Simulation summary

* bare β-Ga2O3 (010) surface, N atom (in NH2; bonded to 2 H, and to 2 Ga of the surface) of the adsorbed product of the step NH3 → NH2* + H* (NH3 dissociates at a bond to H), at a coverage of 0.73/nm²: r2SCAN ΔSCF on r2SCAN+rVV10 geometries (remark: its lab check passed, but had no case like this; the surface is metastable, as it has a lower form; the product may have lower forms) binding energy E_b of the nitrogen 1s level with respect to the vacuum level of the surface without adsorbates (calibrated to one measured line) 405.30 eV
* amorphous In-Ga oxide (In:Ga = 3:1), O atom (bonded to 1 In and 2 Ga; 2.91 Å from the defect) at an O vacancy holding one H (charge -1; as H on metal; the missing O was bonded to 2 In and 2 Ga; nearest metals Ga at 1.8 Å, In at 2.3 Å, In at 2.6 Å, Ga at 3.4 Å and Ga at 3.5 Å): LAK on r2SCAN geometries (remark: such values missed their lab check; a learned potential made the glass; the structure isn't a minimum in HSE06; it may ionize in a larger cell; metals trap two of the electrons, and in HSE06 such forms are almost never as stable as charge +1; includes a lasting rearrangement of the glass) ¹⁷O quadrupole coupling C_Q (eQV_zz/h) 3.54 MHz
* bixbyite In2O3, point defect Ga_In, ground-state structure at each charge state q: DD-r2SCAN (remark: the supercell may bias an open shell's anisotropy; not checked against measurements) lower bound over defect orientations of the formation energy change per unit tensile biaxial strain in the (001) plane, charge +1, Fermi level at VBM 35 meV/%, biaxial strain coefficient of the defect formation energy ((001) plane, tensile positive), highest value over all orientations, charge state +1, Fermi energy at the valence-band edge 108 meV/%, lowest slope of formation energy vs. tensile strain among defect orientations, uniaxial stress along [110], charge +1, Fermi level at the valence band maximum 10 meV/%, formation energy change per unit tensile strain under [110] uniaxial stress, highest value over orientations, q = +1, E_F at the valence band maximum 38 meV/%
* gas-phase conversion of ReF6 to Re(CH3O)F5 via protonolysis by CH3OH with release of HF: PW6B95-D3(BJ)//ωB97X-D3(BJ) (remark: the same calculation in ωB97M-V missed its lab check on transition metals' reaction enthalpies; strong spin-orbit coupling is left out) ΔH of reaction at 298 K -51.3 kJ/mol
* wurtzite GaN, point defect W_i, charge +1, spin 1/2, about Cs symmetry, nucleus: W with 3 N at 1.81 to 2.16 Å and 4 Ga at 2.34 to 2.71 Å, part of the defect and with the most spin: HSE06 (remark: transition-metal guests' couplings missed their lab check; much of the isotropic part may be the PAW potential's error; the PAW potential made test molecules' isotropic parts too large; the orbital term is left out, and may be large; the isotropic part lacks core polarization; in a test radical the isotropic part was over 25% off the all-electron value) tungsten-183 isotropic HFCC -19.9 MHz
* single tantalum adatom at a close-packed step of V(110): transition-state theory on PBEsol (remark: the same calculation in r2SCAN+rVV10 missed its lab check on barriers; the adatom is metastable, as it's lower once it enters or rearranges the surface; the prefactor is assumed, and may be tenfold off; only a scale, as the barrier is under 3 kT) Γ_ex per path for step descent at 25 °C 8.2e+10 s⁻¹, Γ_ex per path for step descent at 100 °C 1.5e+11 s⁻¹, Γ_ex per path for step descent at 250 °C 2.8e+11 s⁻¹, Γ_ex per path for step descent at 400 °C 4e+11 s⁻¹
* gaseous AsH2(OMe), name: methoxyarsine: G0W0@ωB97X-D3(BJ)//ωB97X-D3(BJ) binding energy of occupied level 1 counted down from the HOMO, degenerate levels counted once 10.4 eV, binding energy of occupied level 2 counted down from the HOMO, degenerate levels counted once 10.7 eV, binding energy of occupied level 3 counted down from the HOMO, degenerate levels counted once 11.8 eV, binding energy of occupied level 4 counted down from the HOMO, degenerate levels counted once 13.2 eV, binding energy of occupied level 5 counted down from the HOMO, degenerate levels counted once 15.5 eV, binding energy of occupied level 6 counted down from the HOMO, degenerate levels counted once 15.7 eV
* cubic ordered ZnSe0.25S0.75 [P-43m, #215], point defect Au_Zn, chemically ordered alloy: DD-RSH-CAM (remark: this method missed its lab check) upper limit of the stable charge-state range 1 e, lower limit of the stable charge states -1 e
* the reaction SiH3Cl* → SiH3* + Cl* on Si-terminated PtSi(011) (axes b < a < c) precovered with 15.8 Si per nm², 1.58 nm² cell: RPBE//rev-vdW-DF2 (remark: the search may have missed a lower arrangement of the layer; it binds differently on the clean surface) change in transition-state energy from the clean surface, with both energies relative to the gas -0.19 eV
* extra oxygen atom in an interstitial position near the SiO2/SiC(1-100) boundary (4H polytype), 0.1 Å past interface 2 into the amorphous SiO2, for q = +2 bound to 1 C + 2 Si, for q = -2 bound to 2 Si: r2SCAN (remark: one site in one model; one charge is only metastable; its rebonding leaves an atom further out short of a bond; its depth differs with its charge; the same calculation in HSE06 missed its lab check) ε(0/-1) − E_VBM, 4H-SiC 2.74 eV
* amorphous SiO2 with a surface OH density of 4.1 nm⁻², band of the antisymmetric C-H stretch of CH3 bonded to N (the higher in wavenumber of 2 such; 2 modes per cell) at the reacting site before the step O-H* + (O)2Hf(C5H5)(NMe2)* → (O)3Hf(C5H5)* + HNMe2 (earlier: HfCp(NMe2)3 binds at O-H and loses NMe2 as HNMe2, then the grafted group loses NMe2 as HNMe2 to another O-H), in-plane cell area of 1.5 nm²: r2SCAN+rVV10 (remark: one small patch, and a learned potential made the glass) average length of the bonds undergoing the stretching vibration 1.095 Å, axial component of the bond's Cartesian interatomic force constant 29.2 eV/Å²
* amorphous HfO2 with 6.7 F per nm², surface Hf atom (bonded to 6 O, and to Cl of the adsorbate; 3.5 Å below the adsorbate-free surface's top heavy atom) beside reacted Si2Cl6 (split into Cl5FSi2 (with F from the slab, on Hf) and Cl (on Hf)), coverage 0.84 per nm²: HSE06 ΔSCF on r2SCAN+rVV10 geometries (remark: its lab check passed, but had no case like this; one small patch, and a learned potential made the glass; the surface is metastable, as it has a lower form; its calibration, in a metal, may not carry over; other products may be lower; less sure for a transition metal in a compound) binding energy E_b of the hafnium 4f7/2 level with respect to the vacuum level of the surface without adsorbates (calibrated to one measured line) 22.24 eV
* RhCl on MnP-type RhSi(011) (axes b < a < c), Si termination, precovered with 7.6 Cl per nm², in-plane cell area 1.58 nm²: rev-vdW-DF2 (remark: this method missed its lab check on clean surfaces; the surface itself rearranges; the layer rearranges into a higher form than its reference, and a lower one may exist; an adsorbed state may be short-lived) adsorption energy relative to that on the clean surface (positive = destabilized) 0.92 eV
* tetragonal IrO2 [P42/mnm, #136], rutile-type, [010] shear of (001) planes, otherwise stress-free: r2SCAN (remark: run without spin, though a magnetic state lies lower at the highest stress) separation of the iridium–oxygen neighbours most extended by the load when sheared to 17.5% strain 2.043 Å, separation of the iridium–oxygen neighbours most extended by the load when sheared to 21% strain 2.056 Å, separation of the iridium–oxygen neighbours most extended by the load when sheared to 24.5% strain 2.069 Å, separation of the iridium–oxygen neighbours most extended by the load when sheared to 28% strain 2.082 Å, separation of the iridium–oxygen neighbours most extended by the load when sheared to 31.5% strain 2.094 Å, separation of the iridium–oxygen neighbours most extended by the load when sheared to 35% strain 2.099 Å
* 3C-SiC [F-43m, #216], B_C–H_i center, 3C polytype, charge 0, C2v symmetry, atom: the defect's H, with 1 B and 2 Si as neighbours: r2SCAN on-site force constant along the stiffest axis (all other atoms fixed) 22.9 eV/Å², on-site force constant along the intermediate principal axis (all other atoms fixed) 8.59 eV/Å², on-site IFC (softest axis, other atoms fixed) 0.39 eV/Å², harmonic zero-point energy difference (H minus D) 76 meV
* the reaction Hf(NH2)F2* → Hf(HF)(NH)F* on Hf/N-terminated HfN(100): r2SCAN+rVV10//rev-vdW-DF2 (remark: the same calculation in rev-vdW-DF2 missed its lab check; no saddle, and the path may rise further) peak energy of the proposed reaction pathway with respect to the adsorbed reactant 2.88 eV
* amorphous InGaZnO4 with a surface OH density of 6.9 nm⁻², band of the scissor of SiH2 bonded to two O (mixed with the bend of OH bonded to Ga and In; one mode per cell) at the reacting site after the step O-SiH2(NEt2)* + H2O → O-SiH2(OH)* + HNEt2 (earlier: SiH2(NEt2)2 binds at O-H and loses NEt2 as HNEt2), in-plane cell area of 1.2 nm²: rev-vdW-DF2 (remark: not checked against measurements; one small patch, and a learned potential made the glass; the product may have lower forms) IR intensity per cell with the field normal to the surface 6.4 km/mol
* MoN [Pnma], Os on N's site, rich limits set by the pure elements or spontaneous vacancies, ignoring other compounds: optB86b-vdW on r2SCAN geometries (remark: not checked against measurements; the perfect host can distort, which makes this less sure) dissolution energy of Os from bulk Os (Mo-rich) 6.81 eV, dissolution energy of Os from bulk Os (N-rich) 7.89 eV
* bilayer of H-MoSeTe (Se-Mo-Te from the bottom) in AbA CbC stacking, stacking notation starts at the bottom, capitals mark anions: optB86b-vdW (remark: not checked against measurements; sensitive to the choice of valence shells) energy relative to AbA BaB stacking 30.61 meV per unit cell, d_int (distance between the layers' facing atomic planes) 3.409 Å
* Mg substituting for Si at the (211) twin boundary in C11b WSi2, one solute atom per 0.85 nm²: PBEsol (remark: not checked against measurements) minimum segregation energy over all sites, relative to a substitutional site in bulk WSi2 (negative if bound) -1.10 eV
* VN(001)/w-Al0.67Sc0.33N(0001)/VN(001) heterostructure under short-circuit boundary conditions, 8 cation layers thick, ordered alloy with zigzag minority-cation chains, rock-salt VN strained to match the film, abrupt single-domain model, interface with the polarization pointing toward it: r2SCAN+rVV10 (remark: not checked against measurements) Al(film)–N(electrode) contacts per unit interface area 4.8 per nm², length of the shortest contact between aluminum in the film and nitrogen in the electrode 1.94 Å, mean separation of film Al and electrode N atoms in contact across the interface 1.98 Å, Sc(film)–N(electrode) contacts per unit interface area 4.8 per nm², length of the shortest contact between scandium in the film and nitrogen in the electrode 2.12 Å, mean separation of film Sc and electrode N atoms in contact across the interface 2.35 Å
* TaN(001)–amorphous HfO2–TaN(001) junction with O added at an areal density of 4.8 nm⁻², N atom (bonded to 5 Ta at 2.10 to 2.23 Å; 3.1 Å from the defect's centre; in the electrode's outer plane) at Si on Hf's site (3.0 Å into the amorphous HfO2 from the electrode's outer plane) in a stack: PBEsol ΔSCF on r2SCAN geometries (remark: atoms' shifts narrowly missed their lab check; one small model of the interface; the stack has a lower, rebuilt form; includes a wider rearrangement of the stack) E_B(N 1s, with defect) − E_B(N 1s, same atom without defect) 0.01 eV, N 1s ΔBE, initial-state part (with defect minus without, same atom) 0.05 eV, final-state term of ΔE_B(N 1s) relative to the same atom in the defect-free model -0.04 eV
* HfZrO4 [P-1], Ce on Zr's site, an ordered alloy: DD-RSH-CAM (remark: less sure for a partly filled d or f shell; not checked against measurements) acceptor ionization energy (0/−) 4.40 eV, trap depth E_c − E_t (0/−) 2.13 eV
* pristine Rh(111), Si atom (bonded to 3 Rh of the surface) of intact adsorbed SiH2, at a coverage of 1.01/nm²: PBEsol ΔSCF on r2SCAN+rVV10 geometries (remark: not checked against measurements; partly dissociated, with a bond stretched by over 18%; at best metastable, as a reacted form is lower) work-function-corrected Si 2p3/2 binding energy shift vs. Si with 2 bonded H neighbours in SiH2 vapour (Φ of the adsorbate-free surface added) -3.93 eV